| crystal | space group | system | method | remark | computed electronic band gap [eV] | observed |
|---|---|---|---|---|---|---|
| ordered Hf0.25Zr0.75CoPtIn | P-43m, cubic | noncollinear tetrahedral spin configuration | DFT-r2SCAN | - | 0.0 | - |
| barium palladium oxide (Ba2Pd3O5) | Cmmm, orthorhombic | - | vdW-DF3-opt2 | - | 0.0 | - |
| trigonal K2GeF6 | - | -1.2% isotropic strain within the (0001) plane | DFT (LDA) | - | 5.9 | - |
| Y12AlSn3 | P4/mmm | on the lattice of La12AlSn3 | DFT-r2SCAN | - | 0.0 | - |
| C6H9N3S2 | P2_1, monoclinic | external pressure of 0.5 GPa | DD-RSH-CAM | - | 4.1 | - |
| SbSeBr | P3m1, trigonal | P3m1 site ordering, fraction of unlike pairs = 38% | rev-vdW-DF2 | - | 0.7 | SbSeBr (SbSI type, Pnma): band gap 1.84 eV |
| sodium gadolinium oxide (NaGdO2) | R-3m, rhombohedral | - | DFT-HSE06 | - | 5.4 | - |
| lanthanum rhodium iron arsenide (La2Rh4FeAs3) | P-4m2, tetragonal | - | HSE03 | - | 0.0 | - |
| NaIn2Cl3 | Immm | - | HISS+SOC | - | 2.5 | - |
| trigonal BaSi2 | P-3m1 | +1.5% biaxial strain in the (11-20) plane | DFT-HSE06 | - | 0.0 | unstrained BaSi2 (orthorhombic BaSi2 type, Pnma): band gap 1.3 eV (300 K, indirect) |
| intermetallic Co2TaAl | P4/mmm, tetragonal | keeping the Ti2TaAl lattice | PBEsol+SOC | - | 0.0 | - |
| D019 SnTi3 | P6_3/mmc, hexagonal | +2% isotropic strain within the (0001) plane | DFT-r2SCAN | - | 0.0 | - |
| Zr10CrW | P-1 | +1.6% biaxial strain in the (001) plane, other dimensions held | DFT-HSE06 | - | 0.0 | - |
| WCoPt6 | Fmmm | on the lattice of WCoNi6 | DFT-HSE06 | - | 0.0 | - |
| CsNaCd2P2 | P4mm | on the lattice of CsNaMg2P2 | PBEsol+SOC | - | 0.2 | - |
| Y2LaO4I | P4/mmm, tetragonal | keeping the LaBi2O4I lattice | GW (G₀W₀@r2SCAN) | - | 3.5 | - |
| MnFe3PdPt5 | Pmm2 | on the lattice of MnFe3PdNi5 | DFT (LDA) | doubtful | 0.0 | - |
| ordered MoSe0.25Te1.75 | P3m1, trigonal | - | PBE0@PBE | - | 1.5 | - |
| barium silver chromium telluride (BaAgCrTe3) | P2_1/m, monoclinic | magnetic ordering: ferromagnetic | DFT-HSE06 | - | 0.4 | - |
| Ba2PtNi3 | R-3m | +2% uniaxial strain along [0001], other dimensions held | DFT-PBEsol | - | 0.0 | - |
| Ba3SiS4O | R3m, rhombohedral | - | DFT-PBEsol | - | 2.8 | - |
| zinc vanadium manganese oxide (Zn2V3MnO8) | R-3m, rhombohedral | -0.75% isotropic strain within the (0001) plane | DFT-HSE06 | - | 0.0 | - |
| Cu2O | P42/mnm | - | DFT-HSE06 | - | 0.0 | Cu2O (cuprite, Pn-3m): band gap 2.17 eV |
| Cu2BeSiTe4 | I-42m, tetragonal | - | SCAN0 | - | 1.7 | - |
| SrCa3SiGe | P1 | - | DFT-HSE06 | - | 0.8 | - |
| sodium indium hydride (Na2InH5) | P4/mmm, tetragonal | - | r2SCAN0 | - | 2.4 | - |
| scandium platinum phosphide (Sc2Pt8P) | P4/mmm, tetragonal | - | OFR2 | - | 0.0 | - |
| lead tin selenide (PbSnSe2) | Amm2, orthorhombic | - | DFT-r2SCAN | - | 0.6 | - |
| WCo3Si5 | I-4m2 | +0.8% biaxial strain in the (001) plane | DFT-r2SCAN | - | 0.0 | - |
| C8H12S4 | P-1, triclinic | - | rVV10 | - | 1.4 | - |
| bismuth vanadium oxide (BiVO4) | Cmcm, orthorhombic | - | DFT-HSE06 | - | 3.2 | - |
| hexagonal close-packed Al | - | shear strain of +3.6% between the [0001] and [11-20] directions | DFT-PBEsol | - | 0.0 | unstrained Al (phase not stated): band gap 0 eV (a metal, no gap) |